DFT results

DFT (r2SCAN) gives interstitial Ag in HfSiO4 in I41/amd (remark: this charge state isn't settled) a Bader charge on Ag for defect charge state q = -3 of -0.19 e and a Bader charge on Ag for defect charge state q = -4 of -0.12 e.
r2SCAN+rVV10 predicts that silver on the magnesium site (AgMg) in Mg3CdTe4 (magnesium cadmium telluride) in P-43m, No. 215 (an ordered alloy) (remark: this charge state isn't settled) has a Bader charge on Ag for defect charge state q = +1 of 0.19 e.
DFT (r2SCAN) gives silver on the aluminum site (AgAl) in ScAl7N8 (scandium aluminum nitride) in Cm, No. 8 (an ordered alloy, on the 2a site with 4 N neighbours at a mean 1.91 Å) (remark: this charge state isn't settled) a Bader charge on Ag for defect charge state q = +2 of 0.87 e.
DFT (r2SCAN) gives Ag on Dy's site in Dy2O3 in Ia-3 (on the 8a site with 6 O neighbours at a mean 2.28 Å) a Bader charge on Ag for defect charge state q = +2 of 1.47 e, a Bader charge on Ag for defect charge state q = +1 of 1.31 e, a Bader charge on Ag for defect charge state q = -1 of 0.93 e and a Bader charge on Ag for defect charge state q = -2 of 0.59 e.